{"formula": "Bi17As2", "sg": "C2/m", "xc": "r2SCAN, intrinsic part, bands filled at 300 K", "unconventional spin Hall conductivity (r²SCAN, spin polarisation along the spin flow) [ħ/e S/cm]": 170, "spin-Hall conductivity (SHC) at the r²SCAN level [ħ/e S/cm]": 886}
{"formula": "Al3Ga2CuTiHf", "sg": "Pmm2", "case": "spin-orbit: if heavy", "xc": "the Boltzmann equation for a metal (on r2SCAN's electron-phonon coupling, with PBEsol's spin-orbit correction)", "r2SCAN electron-phonon resistivity at room temperature, SOC-corrected where applicable [micro-ohm cm]": 9.99, "lowest principal value of ρe-ph at room temperature from r2SCAN with any correction for spin-orbit interaction [micro-ohm cm]": 7.58, "resistivity along the most resistive direction divided by that along the least resistive (r²SCAN, any spin-orbit correction included)": 1.92, "electronic mean free path ℓ at room temperature from r²SCAN, with any spin–orbit coupling correction included [nm]": 16.0, "Drude relaxation time at room temperature (r2SCAN, with any spin-orbit correction) [fs]": 20.1, "r2SCAN square-wire resistivity ρ (w = 8 nm, T = 300 K, any SOC correction included) [micro-ohm cm]": 19.4}
{"formula": "BeB2S4", "sg": "Pc", "xc": "DFT-r2SCAN", "remark": "without LO-TO splitting", "highest optical phonon frequency at Γ [cm-1]": 744}
{"formula": "Mg7LiRbTe6Se2", "sg": "P3m1", "xc": "HSEsol", "calculated band gap [eV]": 3.3}